{"compound": "Co8 Cu2 Ni1", "space_group": "C2/m", "method": "PET-OMat-S (machine-learned potential)", "bulk modulus B0 [GPa]": 181}